Calculated properties

At the r²SCAN ΔSCF level, an O atom (neighbours Ga at 1.86 Å (which has 4 O), Ga at 1.87 Å (5 O), Zn at 2.13 Å (4 O), In at 2.57 Å (7 O); 2.49 Å from the defect) at interstitial H (charge -1; as H on metal; nearest metals Zn at 1.7 Å, Ga at 1.9 Å, Zn at 2.4 Å, Ga at 2.5 Å and In at 3.4 Å) in amorphous In-Ga-Zn oxide (In:Ga:Zn = 1:2:1) (remark: not checked against measurements; a learned potential made the glass; usually not the lowest form at this charge; without the cell's charged background, about 0.2 eV higher per unit of positive charge) shows an oxygen 1s core-level binding energy minus its mean value in the film without defects of -0.45 eV. According to PBEsol ΔSCF on r²SCAN geometries, an O atom (bonded to 1 Al at 1.78 Å, 1 Hf at 2.10 Å and 1 Zr at 2.22 Å; bonded to the added Al; 3.7 Å into the orthorhombic Hf0.5Zr0.5O2 from the electrode's outer plane that the polarization points away from) at Al on Zr's site (3.1 Å into the orthorhombic Hf0.5Zr0.5O2 from the electrode's outer plane that the polarization points away from) in a stack of orthorhombic-phase Hf<sub>0.5</sub>Zr<sub>0.5</sub>O<sub>2</sub> with TiN(111) top and bottom electrodes and 5.6 O atoms added per nm² (remark: atoms' shifts narrowly missed their lab check; one small model of the interface; the oxide has a head-to-head domain wall) has an O 1s binding energy shift with respect to the same atom without the defect of -0.02 eV, an initial-state contribution to the O 1s core-level shift relative to the same atom without the defect of -0.32 eV and an O 1s chemical shift due to final-state effects, relative to the same atom in the defect-free system of 0.30 eV.